Calculated properties

[r²SCAN+rVV10] hydroxylated α-cristobalite SiO2(101) (single silanols, 4.9 OH/nm²), loss peak (mostly the O-H stretch of OH bonded to Hf; the lower in wavenumber of 2 such) in the infrared difference spectrum (after less before, reacting groups only, field normal to the surface, 20 cm-1 line width) of the step Hf-O-H* + TiCl4 → Hf-O-TiCl3* + HCl (earlier: HfCl4 binds at O-H and loses Cl as HCl, then H2O replaces the grafted group's Cl with OH, releasing HCl (three times)), cell area 1.6 nm² (remark: not checked against measurements; the product may have lower forms): integrated IR intensity of a single line as high as the loss peak, per cell = 16 km/mol
[r²SCAN+rVV10] hydroxylated α-Al2O3(0001) (15.3 bridging OH/nm²), loss peak (mostly the O-H stretch of OH bonded to two Al; the lower in wavenumber of 2 such) in the infrared difference spectrum (after less before, reacting groups only, field normal to the surface, 20 cm-1 line width) of the step O-H* + SiPh(OMe)3 → O-SiPh(OMe)2* + MeOH, cell area 1.4 nm² (remark: not checked against measurements; the product may have lower forms): integrated IR intensity of a single line as high as the loss peak, per cell = 1.0 km/mol
[r²SCAN+rVV10] bare (0001)-oriented Ru, loss peak (mostly the symmetric C-H stretch of CH3 bonded to O) in the infrared difference spectrum (after less before, reacting groups only, field normal to the surface, 20 cm-1 line width) of the step OMe* → O* + CH3* (earlier: OMe is adsorbed alone), cell area 1.0 nm² (remark: not checked against measurements; the product may have lower forms): integrated IR intensity of a single line as high as the loss peak, per cell = 22 km/mol
[r²SCAN+rVV10] hydroxylated (001) face of monoclinic-phase ZrO2 with bridge-bonded OH at an areal density of 7.5 nm⁻², loss peak (mostly the O-H stretch of hydrogen-bonded OH bonded to two Zr) in the infrared difference spectrum (after less before, reacting groups only, field normal to the surface, 20 cm-1 line width) of the step O-H* + HfCl4 → O-HfCl3* + HCl, cell area 1.1 nm² (remark: not checked against measurements; the product may have lower forms): integrated IR intensity of a single line as high as the loss peak, per cell = 9.3 km/mol
[r²SCAN+rVV10] β-Si3N4(0001) with surface densities of 6.0 nm⁻² for NH2 and 6.0 nm⁻² for NH, loss peak (mostly the bend of NH bonded to two Si) in the infrared difference spectrum (after less before, reacting groups only, field normal to the surface, 20 cm-1 line width) of the step N-H* + B2H6 → N-B2H5* + H2, cell area 1.5 nm² (remark: not checked against measurements; the product may have lower forms): integrated IR intensity of a single line as high as the loss peak, per cell = 18 km/mol
[r²SCAN+rVV10] a-InGaZnO4 surface at a coverage of 6.9 OH/nm², loss peak (mostly the O-H stretch of OH bonded to Ga) in the infrared difference spectrum (after less before, reacting groups only, field normal to the surface, 20 cm-1 line width) of the step O-H* + O-Si(SiCl3)Cl2* → (O)2Si(SiCl3)Cl* + HCl (earlier: Si2Cl6 binds at O-H and loses Cl as HCl; SiCl3 = trichlorosilyl), cell area 1.2 nm² (remark: not checked against measurements; one small patch, and a learned potential made the glass; the product may have lower forms): integrated IR intensity of a single line as high as the loss peak, per cell = 3.8 km/mol
[r²SCAN+rVV10] (2×1)-reconstructed Ge(100) surface with each dimer capped by one OH and one H and all OH on the same side of the row, loss peak (mostly the O-H stretch of OH bonded to Ge) in the infrared difference spectrum (after less before, reacting groups only, field normal to the surface, 20 cm-1 line width) of the step O-H* + Hf(NEtMe)4 → O-Hf(NEtMe)3* + HNEtMe, cell area 1.3 nm² (remark: not checked against measurements; the product may have lower forms): integrated IR intensity of a single line as high as the loss peak, per cell = 47 km/mol
[r²SCAN+rVV10] hydroxylated hexagonal La2O3(0001) at a coverage of 10.0 OH per nm², loss peak (mostly the O-H stretch of weakly hydrogen-bonded OH bonded to three La) in the infrared difference spectrum (after less before, reacting groups only, field normal to the surface, 20 cm-1 line width) of the step O-H* + MoO2Cl2 → O-MoO2Cl* + HCl, cell area 1.2 nm² (remark: not checked against measurements; one of several forms of this termination; the product may have lower forms): integrated IR intensity of a single line as high as the loss peak, per cell = 6.0 km/mol